Calculated properties

Within HSE06, Hf2SnS3Te3 in P3m1 (remark: doubtful: it includes the strain energy of another functional's geometry) is found to have an E_form of -0.95 eV atom⁻¹.
Zr6Al3CN2 in C2/m was studied in PET-OMAD-S (machine-learned potential), where its E_form equals -1.05 eV atom⁻¹.
Cu2CrS4 in I-42m was studied in r2SCAN+rVV10, where its E_form equals -0.50 eV atom⁻¹.
Within LDA, Zr4Au3In in P4/mmm is found to have an E_form of -0.53 eV atom⁻¹.
MgRh2ZnGa2 in P-3m1 was studied in HSE06, where its E_form equals -0.61 eV atom⁻¹.
Within MS0, Nb5WC3N3 in P3m1 is found to have an E_form of -0.67 eV atom⁻¹.
Within BEEF-vdW, Sc4InAl in P-6m2 is found to have an E_form of -0.34 eV atom⁻¹.
Within SCAN+rVV10, AgAuAl2O4 in P-3m1 (2 + 2 superlattice) is found to have an E_form of -2.24 eV atom⁻¹.
Ti4Ta4Se3S in I4mm was studied in optB88-vdW (remark: doubtful: it includes the strain energy of another functional's geometry), where its E_form equals -0.82 eV atom⁻¹.
Y2PtAu in P4/mmm was studied in SCAN, where its E_form equals -1.28 eV atom⁻¹.
Within rVV10, C2H3HgClN in P21/m is found to have an E_form of -0.01 eV atom⁻¹.
Within rev-vdW-DF2, CaAlGaSe4 in Ama2 (remark: doubtful: it includes the strain energy of another functional's geometry) is found to have an E_form of -1.11 eV atom⁻¹.